With HSE06, we obtain for RhCaO6Br in No. 149 ((0001) plane strained biaxially by -1.2%) (remark: doubtful: two programs disagree under PBEsol) a calculated band gap of 2.66 eV.
Calculations on Al2Te3 in No. 44 with PBE0 yield a calculated smallest direct gap of 2.470 eV. As measured, Al2Te3 (hexagonal, P63mc) has a band gap of 2.2 eV.
With MVS, we obtain for TiTaRe3 in Fmm2 (at 20 GPa) a density of states within about 0.2 eV of the Fermi level of 0.492 states/eV per atom.
With rev-vdW-DF2, we obtain for ordered Bi2S1.5Te1.5 in No. 8 (remark: doubtful: it relaxed to a cell whose proportions differ from the given one's by over 8%) a volume of 30.1 Å³ per atom.
With MS0, we obtain for Ga4N3P in No. 160 a calculated band gap of 0.00 eV.
Calculations on LuAgSi in P-62m (+3.38% shear strain between [1-100] and [11-20]) with PBEsol yield a density of states within about 0.2 eV of the Fermi level of 0.153 states/eV per atom, an energy relative to the unstrained cell of 4.166 meV/atom and a shear stress of 2.141 GPa.
With HSE06, we obtain for In4AuPdLa12 in No. 189 ((0001) plane strained biaxially by -0.75%) a density of states within about 0.4 eV of the Fermi level of 0.994 states/eV per atom, an energy relative to the unstrained cell of 0.474 meV/atom and a mean in-plane stress, positive in tension of -0.433 GPa.
With PET-OMat-S (machine-learned potential), we obtain for Be3Cd4S6Se in No. 160 a formation energy of -0.67 eV per atom.
Calculations on Al12Pt3Co in No. 123 ((001) plane strained biaxially by -0.75%) with HSE06 yield a density of states within about 0.4 eV of the Fermi level of 0.301 states/eV per atom.
Calculations on Cu2KRb3As2 in No. 6 with AM05 (remark: doubtful: it includes the strain energy of another functional's geometry) yield a formation energy of -0.25 eV per atom.
Calculations on CuCoTi in No. 107 with r2SCAN yield a calculated band gap of 0.00 eV.
With PBEsol, we obtain for HgPb3Te4 in No. 2 (atomic ordering with P-1 symmetry) a formation energy of -0.26 eV per atom.
Calculations on Ge3Cl2Br4 in P-3m1 (+3.6% biaxial strain in the (0001) plane) with B3PW91 yield a calculated smallest direct gap of 3.549 eV.
Calculations on Ti2Co4GeAl in No. 123 with r2SCAN yield a net magnetic moment of 0.38 μB per atom.
With LDA, we obtain for VW3S8 in No. 187 a net magnetic moment of 0.00 μB per atom.
Calculations on CoPt2 in I41/amd (spins alternating (110) planes) with PBEsol yield a volume of 13.7 Å³ per atom.
Calculations on InV7N2 in No. 123 with HSE06 yield a calculated band gap of 0.00 eV.
Calculations on V5Ba5O14 in No. 164 ((0001) plane strained biaxially by +0.5%) with PBEsol (remark: doubtful) yield a volume of 14.2 Å³ per atom.
Calculations on ZnAg2Au3 in No. 65 with optPBE-vdW yield a density of states within about 0.4 eV of the Fermi level of 0.275 states/eV per atom.
With MS-B86bl, we obtain for ordered HfTe0.75Se1.25 in No. 6 a calculated band gap of 0.17 eV.
With optB88-vdW, we obtain for Ga4C2SSe in No. 82 a hole mass (harmonic mean over directions) of 0.274 m_e.
Calculations on Ca2CdAuZn4 in Pm with r2SCAN yield a lattice constant a of 4.624 Å, a lattice constant b of 6.762 Å, a lattice constant c of 5.643 Å, a density of 6.714 g/cm³, a mean distance to the nearest neighbour of 2.727 Å and a β of the conventional cell of 114.1 °.
Calculations on IrRu2Ti3 in No. 123 with rSCAN yield a density of states within about 0.4 eV of the Fermi level of 0.755 states/eV per atom.
Calculations on CsVAs2O7 in C2 (+1.5% biaxial strain in the (010) plane) with PBEsol yield a largest spin moment on one atom of 1.397 μB, an energy relative to the unstrained cell of 1.215 meV/atom and a mean in-plane stress, positive in tension of 0.793 GPa.
With OFR2, we obtain for MgIn2Se2Te2 in C2 (-3.6% biaxial strain in the (001) plane) a hole mass (harmonic mean over directions) of 0.272 m_e.
With HSE06+D3(BJ), we obtain for MoTa2S2Se4 in No. 156 a density of states within about 0.2 eV of the Fermi level of 0.341 states/eV per atom.
Calculations on Fe2SrBa3Se9 in No. 156 with LDA+U (remark: not the ground state) yield a net magnetic moment of 0.00 μB per atom.
With r2SCAN+rVV10, we obtain for PtSnS3Te in No. 156 ([11-20] axis strained uniaxially by -1.6%) a lattice constant a of 3.689 Å, a lattice constant c of 11.78 Å, a density of 6.503 g/cm³, a mean distance to the nearest neighbour of 2.544 Å, a shortest distance from Pt to its first shell of neighbours of 2.413 Å and a longest distance from Pt to its first shell of neighbours of 2.432 Å.
Calculations on Ag5Ni3 in No. 65 (ferromagnetically ordered) with MS-PBEl (remark: doubtful: it includes the strain energy of another functional's geometry) yield a formation energy of 0.27 eV per atom.
Calculations on CoBa4 in No. 43 with MACE-MPA-0 (machine-learned potential) yield a shear modulus (Hill average) of 6.83 GPa, a Young's modulus (Hill average) of 17.14 GPa, a Poisson's ratio (Hill average) of 0.255, a longitudinal speed of sound in a polycrystal of 2.301 km/s, a transverse speed of sound in a polycrystal of 1.319 km/s and an elastic Debye temperature of 117.3 K.
With r2SCAN, we obtain for Ir6Ru2Cr in No. 12 ((001) plane strained biaxially by +1.6%) a lattice constant a of 14.28 Å, a lattice constant b of 2.750 Å, a lattice constant c of 6.663 Å, a density of 18.42 g/cm³, a mean distance to the nearest neighbour of 2.631 Å and a shortest distance from Ru to its first shell of neighbours of 2.601 Å.
With LC-ωPBE, we obtain for HgSn3S4 in No. 215 a volume of 31.2 Å³ per atom.